| crystal | system | method | remark | result |
|---|---|---|---|---|
| β-Si3N4(0001) with 6.0 OH and 6.0 NH per nm² | reaction O-H* + Ru(dmpd)2 → O-Ru(dmpd)* + Hdmpd (Ru(dmpd)2 = bis(2,4-dimethylpentadienyl)ruthenium), 1.50 nm² cell, gas at 10 Pa | transition-state theory on HSE06-D3(BJ)//r2SCAN+rVV10 | r2SCAN+rVV10 missed its lab check on sticking probabilities; a lower path may exist; the saddle may be that of another motion; the slab has a lower form | kB T² d ln k/dT for the reaction from the adsorbed state at 250 °C 1.15 eV; log k (base 10, k in s⁻¹) for the surface reaction from the adsorbed state at 250 °C 1.8; base-10 logarithm of the reverse rate coefficient in s⁻¹ at 250 °C 8.5; base-10 logarithm of the reactive sticking coefficient, 250 °C -8.0 |
| Cu₂O(100) with 5.6×10¹⁴ cm⁻² bridging OH (copper native oxide model) | reaction [C4H9O3P]H* + Hf(NMe2)4 → [C4H9O3P]Hf(NMe2)3* + HNMe2 (Hf(NMe2)4 = tetrakis(dimethylamido)hafnium) at a full inhibitor layer of butylphosphonic acid (bound by BuPO3H2 + OH* → PC4H10O3* + H2O; 5.6 per nm²), lateral cell area 1.43 nm², under 10 Pa of gas | transition-state theory on r2SCAN+rVV10 | not checked against measurements; from a constrained structure, not a true saddle; with estimated vibrations | kB T² d ln k/dT for the reaction from the adsorbed state at 250 °C 5.23 eV; log₁₀ of the Arrhenius prefactor for the surface reaction starting from the adsorbed state, in s⁻¹, at 250 °C 9.9; log k (base 10, k in s⁻¹) for the surface reaction from the adsorbed state at 250 °C -40.5; base-10 logarithm of the reactive sticking coefficient, 250 °C -55.3 |
| a-SiO₂ (4.1 OH/nm²) | reaction O-H* + HfCp2Me2 → O-Hf(C5H5)2Me* + CH4 (HfCp2Me2 = bis(cyclopentadienyl)dimethylhafnium) at a full inhibitor layer of trimethoxy(propyl)silane (bound by Si(nPr)(OMe)3 + H* → SiC5H13O2* + CH4O; 2.8 per nm²), less one molecule per cell,, lateral cell area 1.45 nm², under 10 Pa of gas | transition-state theory on HSE06-D3(BJ)//r2SCAN+rVV10 | not checked against measurements; one patch of a glass that a learned potential made; the slab has a lower form; with estimated vibrations | kB T² d ln k/dT for the reaction from the adsorbed state at 250 °C 0.95 eV; log k (base 10, k in s⁻¹) for the surface reaction from the adsorbed state at 250 °C 1.8; base-10 logarithm of the reverse rate coefficient in s⁻¹ at 250 °C -12.6; Arrhenius activation energy for product desorption into the gas phase at 250 °C 0.22 eV; log10[k_des(product) (s⁻¹)] at 250 °C 10.4; base-10 logarithm of the reactive sticking coefficient, 250 °C -9.0 |
| pristine Ru(0001) | reaction [C2H3O2]* + MoO2Cl2 → Cl* + [C2H3O2]MoO2Cl* at a full inhibitor layer of acetic acid (bound by AcOH → C2H3O2* + ½ H2; 7.6 per nm²), less one molecule per cell,, lateral cell area 1.57 nm², under 10 Pa of gas | transition-state theory on r2SCAN+rVV10 | not checked against measurements; from a constrained structure, not a true saddle; the adsorbed precursor is ionized, so this holds only at about one per cell; the top may be a constrained point on the way into the layer; with estimated vibrations | kB T² d ln k/dT for the reaction from the adsorbed state at 400 °C 0.14 eV; log₁₀ of the Arrhenius prefactor for the surface reaction starting from the adsorbed state, in s⁻¹, at 400 °C 12.2; log k (base 10, k in s⁻¹) for the surface reaction from the adsorbed state at 400 °C 11.1; log₁₀ of the forward reaction rate per surface site (s⁻¹) at 400 °C, back reaction ignored 2.9 |
| pristine Mo(110) | reaction [C6H5N]H* + MoCl5 → [C6H5N]MoCl4* + HCl at a full inhibitor layer of aniline (bound by aniline → C6H6N* + ½ H2; 2.6 per nm²), lateral cell area 1.54 nm², under 10 Pa of gas | transition-state theory on rev-vdW-DF2//r2SCAN+rVV10 | not checked against measurements; each molecule is taken to wait as the bound ion; the adsorbed precursor is ionized, so this holds only at about one per cell; with estimated vibrations | kB T² d ln k/dT for the reaction from the adsorbed state at 400 °C 1.50 eV; log k (base 10, k in s⁻¹) for the surface reaction from the adsorbed state at 400 °C 0.8 |
| pristine W(110) | reaction Hf(NMe2)4 → C8H23HfN4* + H* (by C-H scission; Hf(NMe2)4 = tetrakis(dimethylamido)hafnium) at a full inhibitor layer of methoxytrimethylsilane (bound by SiMe3(OMe) → SiC4H11O* + ½ H2; 2.7 per nm²), less one molecule per cell,, lateral cell area 1.48 nm², under 10 Pa of gas | transition-state theory on r2SCAN+rVV10 | not checked against measurements; with estimated vibrations | kB T² d ln k/dT for the reaction from the adsorbed state at 250 °C 0.38 eV; log₁₀ of the Arrhenius prefactor for the surface reaction starting from the adsorbed state, in s⁻¹, at 250 °C 8.5; log k (base 10, k in s⁻¹) for the surface reaction from the adsorbed state at 250 °C 4.8; base-10 logarithm of the reverse rate coefficient in s⁻¹ at 250 °C -1.0; base-10 logarithm of the reactive sticking coefficient, 250 °C -4.7 |
| amorphous HfO2 with 6.7 OH per nm² | reaction O-H* + HfCl4 → O-HfCl3* + HCl at a full inhibitor layer of 2,2,6,6-tetramethyl-3,5-heptanedione (enol) (bound by Hthd + OH* → C11H19O2* + H2O; 1.7 per nm²), less one molecule per cell,, 1.19 nm² cell, gas at 10 Pa | transition-state theory on ωB97M-V//r2SCAN+rVV10 | not checked against measurements; an unconfirmed saddle; one patch of a glass that a learned potential made; with estimated vibrations | kB T² d ln k/dT for the reaction from the adsorbed state at 250 °C 0.79 eV; log k (base 10, k in s⁻¹) for the surface reaction from the adsorbed state at 250 °C 5.5; base-10 logarithm of the reactive sticking coefficient, 250 °C 0.0 |
| clean (100) surface of TiN | reaction InCp → In* + C5H5* (InCp = (cyclopentadienyl)indium), lateral cell area 1.16 nm², under 10 Pa of gas | transition-state theory on optB88-vdW//r2SCAN+rVV10 | r2SCAN+rVV10 missed its lab check on sticking probabilities; a lower path may exist; its electronic state is in doubt | kB T² d ln k/dT for the reaction from the adsorbed state at 250 °C 0.39 eV; log k (base 10, k in s⁻¹) for the surface reaction from the adsorbed state at 250 °C 8.6; log₁₀ of the forward reaction rate per surface site (s⁻¹) at 250 °C, back reaction ignored 3.4 |
| pristine Cu(111) | reaction SiH3(NiPr2) → SiH2(NiPr2)* + H* (SiH3(NiPr2) = (diisopropylamino)silane) at a full inhibitor layer of butanethiol (bound by BuSH → C4H9S* + ½ H2; 6.1 per nm²), lateral cell area 1.48 nm², under 10 Pa of gas | transition-state theory on optB88-vdW//r2SCAN+rVV10 | not checked against measurements; a surface atom is drawn up, over an unknown barrier; from a constrained structure, not a true saddle; with estimated vibrations | kB T² d ln k/dT for the reaction from the adsorbed state at 250 °C 3.17 eV; log k (base 10, k in s⁻¹) for the surface reaction from the adsorbed state at 250 °C -18.1; base-10 logarithm of the reactive sticking coefficient, 250 °C -31.6 |
| a-Al₂O₃ (7.2 OH/nm²) | reaction [C5H7O2]* + Mo(cht)(CO)3 → [C5H7O2]Mo(cht)(CO)2* + CO (Mo(cht)(CO)3 = tricarbonyl(cycloheptatriene)molybdenum) at a full inhibitor layer of acetylacetone (enol) (bound by Hacac + OH* → C5H7O2* + H2O; 3.6 per nm²), lateral cell area 1.11 nm², under 10 Pa of gas | transition-state theory on optB88-vdW//r2SCAN+rVV10 | not checked against measurements; an unconfirmed saddle; one patch of a glass that a learned potential made; the slab has a lower form; with estimated vibrations | kB T² d ln k/dT for the reaction from the adsorbed state at 250 °C 1.55 eV; log k (base 10, k in s⁻¹) for the surface reaction from the adsorbed state at 250 °C -3.1; base-10 logarithm of the reverse rate coefficient in s⁻¹ at 250 °C 10.4; base-10 logarithm of the reactive sticking coefficient, 250 °C -14.9 |
| Si(100) (2×1) reconstructed surface with every dimer atom capped by one H | reaction Si-H* + B2H6 → Si-B2H5* + H2, lateral cell area 1.18 nm², under 10 Pa of gas | transition-state theory on rev-vdW-DF2//r2SCAN+rVV10 | this method missed its lab check on sticking probabilities; a lower path may exist; other bonds change too | kB T² d ln k/dT for the reaction from the adsorbed state at 250 °C 1.31 eV; log k (base 10, k in s⁻¹) for the surface reaction from the adsorbed state at 250 °C -0.1; base-10 logarithm of the reverse rate coefficient in s⁻¹ at 250 °C 12.1; base-10 logarithm of the reactive sticking coefficient, 250 °C -13.6 |